Calculated properties

Task: estimate the HSE06 ΔSCF on r2SCAN+rVV10 geometries result for a Si atom (bonded to 4 I) of intact adsorbed SiI4 on bare Si(100) slab with p(2×2) dimer buckling (adsorbed at an areal density of 0.85/nm²) (remark: not checked against measurements; at best metastable, as a reacted form is lower; less sure, as electrons probably drifted into a level that the hole pulls down).
Answer: core-level Si 2p3/2 binding-energy shift (relative to Si bonded to 4 I in gaseous SiI4) -1.73 eV

Q: What does r2SCAN+rVV10 give for the 6-cation-layer α-Al2O3(10-10) slab (corundum, R-3c) in vacuum (clean slab, indexed to a 4.8 × 4.8 × 13.0 Å bulk cell) (remark: not checked against measurements)?
A: The spacing between cation layers 1 and 2 (counted from the surface, mean of both faces) is 1.113 Å, the spacing between cation layers 2 and 3 (counted from the surface, mean of both faces) is 1.591 Å and the spacing between cation layers 3 and 4 (counted from the surface, mean of both faces) is 1.227 Å.

Task: estimate the r2SCAN+rVV10 result for Sr4Ti3O10 in the Ruddlesden-Popper structure ((001) film at -1% biaxial strain, space group Cmce) (remark: not checked against measurements).
Answer: strain energy relative to the stress-free cell 42.5 meV per formula unit and mean in-plane stress (positive if tensile) -3.3 GPa

Task: estimate the r2SCAN+rVV10//rev-vdW-DF2 result for Al(C2H5)2Cp adsorbed on Al-terminated Al3Ti(110) (remark: the same calculation in rev-vdW-DF2 missed its lab check on binding energies).
Answer: harmonic free energy of adsorption at 10 Pa (200 °C) 0.32 eV, harmonic free energy of adsorption at 10 Pa (300 °C) 0.61 eV and harmonic free energy of adsorption at 10 Pa (400 °C) 0.90 eV

Task: estimate the optB88-vdW//rev-vdW-DF2 result for the surface reaction AlCl(ads) → Al(ads) + Cl(ads) on Ni(111) (remark: this method puts whole depositions too far uphill).
Answer: reaction energy (each species adsorbed separately) 0.59 eV

Task: estimate the RPBE ΔSCF on r2SCAN+rVV10 geometries result for a surface Ru atom (bonded to H and 9 Ru, and to Si of the adsorbate; 0.1 Å above the adsorbate-free surface's top heavy atom; one of 2 alike) beside reacted SiH3(NEt2) (split into C4H10NSi (on Ru) and 3 × H (on Ru)) on bare Ru(0001) surface (adsorbed at an areal density of 0.99/nm²) (remark: its lab check passed, but had no case like this; other products may be lower).
Answer: core-level Ru 3d5/2 binding energy (from the Fermi level, calibrated to one measured line) 279.64 eV and core-level Ru 3d5/2 binding-energy shift (relative to the substrate's own line) -0.35 eV

Q: What does r2SCAN+rVV10//rev-vdW-DF2 give for CH3 adsorbed on Al/Sc-terminated Al3Sc(111) precovered with 9.5 C per nm² (1.16 nm² cell) (remark: the same calculation in rev-vdW-DF2 missed its lab check on clean surfaces; the surface itself rearranges; the layer rearranges into a lower form than its reference; an adsorbed state may be short-lived; may include a further rebuilding of the surface)?
A: The adsorption energy (negative if bound) is -2.13 eV and the change in adsorption energy from the clean surface (positive if weaker) is -0.06 eV.

Task: estimate the ωB97M-V/SMD//B3LYP-D4 result for the reaction of H3PO4 with SiF3–OSiH3 (model compound for SiO2) that cleaves the Si–O linkage in aqueous solution (3 additional explicit water molecules, 1 M etchant, associative mechanism) (remark: this method missed its lab check).
Answer: Gibbs energy of the product complex relative to the separated reactants (25 °C) 28.7 kJ/mol

Q: What does RPBE//rev-vdW-DF2 give for the reaction CCCHCHCC* → CHCHCC* + C2* on Si/Ti-terminated C54-TiSi2(131) (axes a < b < c) (remark: the saddle has no imaginary mode on a rigid slab; a much lower path may exist; the saddle is mainly another motion than the bond's breaking)?
A: The activation barrier from the adsorbed reactant is 1.74 eV.

Task: estimate the r2SCAN+rVV10 result for a C atom (bonded to 3 H and C; one of 8 alike) of gaseous tetraisopropoxotitanium (Ti(OiPr)4) (isolated molecule).
Answer: bond length C-H 1.09 Å and bond length C-C 1.52 Å

Task: estimate the PBE0-D3(BJ) result for gaseous NbCl4(NEt2).
Answer: shortest Nb-Cl distance (centre to ligand) 2.304 Å, longest Nb-Cl distance (centre to ligand) 2.349 Å, Nb-N distance (centre to ligand) 1.887 Å, intrinsic atomic orbital charge on the central Nb 1.34 e and Bader charge on the central Nb 2.45 e

Task: estimate the ωB97X-D3(BJ) result for the gas-phase reaction of RhCl(CO) with NH3 giving the oxidative-addition product RhH(NH2)Cl(CO).
Answer: activation entropy at 298 K and 1 bar (from separated reactants, singlet path) -138.9 J/(mol K) and zero-point contribution to the activation enthalpy (from separated reactants, singlet path) -1.3 kJ/mol

Task: estimate the rev-vdW-DF2 result for AlEt3 adsorbed on bare Mo(110) (undissociated, 0.89 molecules/nm²) (remark: the same calculation in r2SCAN+rVV10 missed its lab check; counts from the monomer, though the vapour can be largely dimers; at best metastable, as a reacted form is lower in r2SCAN+rVV10).
Answer: adsorption energy (negative if bound) -2.27 eV

Task: estimate the transition-state theory on r2SCAN+rVV10 result for the reaction AcOH → OAc* + H* (by O-H scission, opening one of the surface's Si-N bonds; AcOH = acetic acid) on β-Si3N4(0001) slab carrying 6.0 OH and 6.0 NH surface groups per nm² (supercell area 1.50 nm², p_gas = 10 Pa) (remark: this method missed its lab check on sticking probabilities; a higher saddle may lie on the way; a lower path may exist; the slab has a lower form; with estimated vibrations).
Answer: log10 of the prefactor of the reaction from the adsorbed state in s⁻¹ (250 °C) 11.5 and log10 of the rate constant of the reaction from the adsorbed state in s⁻¹ (250 °C) -5.7

Task: estimate the r²SCAN result for a Ga atom (bonded to 4 O; 2.95 Å from the defect) at an O vacancy holding two H (charge 0; as two H on metals; the missing O was bonded to 1 In, 1 Ga and 2 Zn; nearest metals In at 1.9 Å, Zn at 2.4 Å, Zn at 2.4 Å, Ga at 2.7 Å and Zn at 3.4 Å) in amorphous In-Ga-Zn oxide (In:Ga:Zn = 1:1:2) (remark: such values missed their lab check; a learned potential made the glass; includes a lasting rearrangement of the glass; the sign means little, as η is near 1).
Answer: quadrupole coupling C_Q of ⁷¹Ga 12.1 MHz and field-gradient asymmetry η 0.92

Task: estimate the HSE06 result for a ruthenium-for-zirconium substitution in t-ZrO2.
Answer: distance from the Ru atom to its nearest neighbour, O (charge +4) 1.80 Å, displacement of the Ru atom from the lattice site (charge +4) 0.19 Å, distance from the Ru atom to its nearest neighbour, O (charge +1) 1.89 Å, displacement of the Ru atom from the lattice site (charge +1) 0.38 Å, distance from the Ru atom to its nearest neighbour, O (charge 0) 1.91 Å and displacement of the Ru atom from the lattice site (charge 0) 0.36 Å

Task: estimate the r2SCAN ΔSCF on r2SCAN+rVV10 geometries result for a Si atom (bonded to H and 3 Cl, and to Si of the surface) of intact adsorbed SiHCl3 on bare Pnma-NiSi(010) (shortest cell edge along b) (adsorbed at an areal density of 0.89/nm²) (remark: not checked against measurements; the thin slab distorts; the surface is metastable, as it has a lower form; at best metastable, as a reacted form is lower).
Answer: core-level Si 2p3/2 binding-energy shift (relative to Si bonded to H and 3 Cl in gaseous SiHCl3, after adding the adsorbate-free surface's work function) -3.54 eV, initial-state part of the Si 2p3/2 shift (relative to Si bonded to H and 3 Cl in gaseous SiHCl3, after adding the adsorbate-free surface's work function) -0.20 eV and final-state (screening) part of the Si 2p3/2 shift (relative to Si bonded to H and 3 Cl in gaseous SiHCl3, after adding the adsorbate-free surface's work function) -3.34 eV

Q: What does r2SCAN+rVV10 give for the etch step *AgBr + *Br → AgBr2(g) (the Ag is an adatom, and takes Br from the terrace) on Ag(111) with 3.5×10¹⁴ Br/cm² on its terrace (A = 1.15 nm² per surface cell) (remark: not checked against measurements; another form of the site takes a further ligand with no barrier)?
A: The activation barrier is 0.03 eV and the reverse barrier (from the adsorbed products) is 0.08 eV.

Task: estimate the transition-state theory on r2SCAN-D4//PBE0-D3(BJ) result for the gas-phase reaction SbH2(iPr) → SbH + C3H8 (remark: not checked against measurements; the products need a change of spin).
Answer: log10 of the high-pressure rate constant in s⁻¹ (200 °C) -4.8, log10 of the high-pressure rate constant in s⁻¹ (300 °C) -1.6 and log10 of the high-pressure rate constant in s⁻¹ (400 °C) 0.6

Q: What does rev-vdW-DF2 give for gaseous Al3(C4H9O)3Cl6 (C4H9O has SMILES CCCC[O-]) (from the crystal with space group P-1, 4 formula units per primitive cell, an ordered model of a disordered crystal)?
A: The dipole moment is 2.31 D, the mean Al-Cl bond length is 2.114 Å and the mean Al-O bond length is 1.830 Å.

Task: estimate the r²SCAN result for a molybdenum interstitial defect in Ge (remark: this charge state isn't settled).
Answer: distance from the Mo atom to its nearest neighbour, Ge (charge 0) 2.46 Å

Task: estimate the transition-state theory on rev-vdW-DF2//r2SCAN+rVV10 result for HfCl4 adsorbed on a full inhibitor layer of acetylacetone (enol) (bound by Hacac → C5H7O2* + ½ H2; 3.4 per nm²), less one molecule per cell, on TiN(100) (clean surface) (supercell area 1.78 nm², p_gas = 10 Pa) (remark: not checked against measurements; it binds more strongly between the inhibitors; with estimated vibrations).
Answer: log10 of the equilibrium fractional coverage by the intact molecule, ignoring reactions (250 °C) -10.4

Q: What does a collision-limit estimate on ωB97M-V//PBE0-D3(BJ) give for the gas-phase reaction Al(OMe)3 → Al(OMe)2 + OMe (remark: not checked against measurements)?
A: The log10 of an upper bound on the high-pressure rate constant in s⁻¹ (200 °C) is -33.4, the log10 of an upper bound on the high-pressure rate constant in s⁻¹ (300 °C) is -24.2 and the log10 of an upper bound on the high-pressure rate constant in s⁻¹ (400 °C) is -17.7.

Q: What does r2SCAN ΔSCF give for an In atom (neighbours O at 2.06, 2.16, 2.17 and 2.21 Å; H at 1.78 Å; nearest metal Zn at 3.09 Å; 1.78 Å from the defect) at interstitial H (charge -1; as H on metal; nearest metals In at 1.8 Å, In at 2.3 Å, Zn at 2.4 Å, Zn at 3.0 Å and Zn at 3.1 Å) in a-InGaZnO (In:Ga:Zn = 2:1:1) (remark: not checked against measurements; a learned potential made the glass; usually not the lowest form at this charge; without the cell's charged background, about 0.2 eV higher per unit of positive charge)?
A: The core-level In 3d binding-energy shift (relative to its element's mean in the defect-free film) is -0.07 eV.